DFT results

Calculations on Ca4 Se1 Sr2 Te5 (C2/m) with DFT (r2SCAN) yield a ρ of 4.406 g/cm³, an average nearest-neighbor distance ⟨dNN⟩ of 3.142 Å, a length of lattice vector a of 7.862 Å, a lattice parameter b of 13.62 Å, a unit-cell parameter c of 7.857 Å and a ∠(a, c) of the conventional cell of 109.5 degrees. Calculations on Cd3 Hg1 S1 Te3 (Amm2) with DFT (PBEsol) yield a ρ of 6.224 g/cm³, an average nearest-neighbor distance ⟨dNN⟩ of 2.670 Å, a length of lattice vector a of 4.483 Å, a lattice parameter b of 8.983 Å, a unit-cell parameter c of 12.62 Å and an average distance from the Cd site to its first coordination shell of 2.692 Å. With hybrid DFT (HSE06), we obtain for CuScS2 (I-42d) a ρ of 3.367 g/cm³, an average nearest-neighbor distance ⟨dNN⟩ of 2.379 Å, a length of lattice vector a of 5.456 Å, a unit-cell parameter c of 11.44 Å and a mean bond length between the Sc site and its 4 nearest neighbours of 2.448 Å. Calculations on Au1 Na1 S2 (Pmmm) with DFT (r2SCAN) yield a ρ of 5.181 g/cm³, an average nearest-neighbor distance ⟨dNN⟩ of 2.550 Å, a length of lattice vector a of 3.440 Å, a lattice parameter b of 4.062 Å, a unit-cell parameter c of 6.516 Å and a mean bond length between the Na site and its 14 nearest neighbours of 3.377 Å. With rVV10, we obtain for Hf3 S1 Se5 (P3m1) a ρ of 7.033 g/cm³, an average nearest-neighbor distance ⟨dNN⟩ of 2.675 Å, a length of lattice vector a of 3.773 Å, a unit-cell parameter c of 18.43 Å and a mean bond length between the Hf site and its 6 nearest neighbours of 2.683 Å. With DFT (PBEsol), we obtain for Pt3 Ta2 (I4/mmm) a ρ of 20.00 g/cm³, an average nearest-neighbor distance ⟨dNN⟩ of 2.772 Å, a length of lattice vector a of 2.796 Å, a unit-cell parameter c of 20.12 Å and a mean bond length between the Ta site and its 12 nearest neighbours of 2.801 Å. Calculations on W2TiMoSe8 (Pmm2) with r2SCAN+rVV10 yield a ρ of 7.549 g/cm³, an average nearest-neighbor distance ⟨dNN⟩ of 2.530 Å, a length of lattice vector a of 3.332 Å, a lattice parameter b of 12.97 Å, a unit-cell parameter c of 5.818 Å and a mean bond length between the Se site and its 3 nearest neighbours of 2.538 Å. Calculations on Ba1 Lu3 (P4/mmm) with DFT (r2SCAN) yield a ρ of 7.909 g/cm³, an average nearest-neighbor distance ⟨dNN⟩ of 3.451 Å, a length of lattice vector a of 3.567 Å and a mean bond length between the Lu site and its 12 nearest neighbours of 3.605 Å. With DFT (r2SCAN), we obtain for Al1 Ga1 Pd2 (P4/mmm) a ρ of 8.972 g/cm³, an average nearest-neighbor distance ⟨dNN⟩ of 2.650 Å, an average nearest-neighbor distance around Al (CN = 8) of 2.650 Å and an average nearest-neighbor distance around Ga (CN = 8) of 2.650 Å. Calculations on As1 B3 Bi3 In1 (Amm2) with DFT (r2SCAN) yield a ρ of 7.705 g/cm³, an average nearest-neighbor distance ⟨dNN⟩ of 2.303 Å, a length of lattice vector a of 3.979 Å, a lattice parameter b of 8.008 Å, a unit-cell parameter c of 11.49 Å and a mean bond length between the B site and its 4 nearest neighbours of 2.395 Å. With DFT (r2SCAN), we obtain for Mo2 Si4 V1 Zr1 (Pmm2) a ρ of 6.164 g/cm³, an average nearest-neighbor distance ⟨dNN⟩ of 2.570 Å, a length of lattice vector a of 3.163 Å, a lattice parameter b of 7.924 Å, a unit-cell parameter c of 4.798 Å and a mean bond length between the Zr site and its 12 nearest neighbours of 2.853 Å. Calculations on Al1 As3 Ga1 In2 Sb1 (Cm) with DFT (r2SCAN) yield a ρ of 5.158 g/cm³, an average nearest-neighbor distance ⟨dNN⟩ of 2.529 Å, a length of lattice vector a of 14.01 Å, a lattice parameter b of 4.254 Å, a unit-cell parameter c of 7.376 Å and a ∠(a, c) of the conventional cell of 99.68 degrees.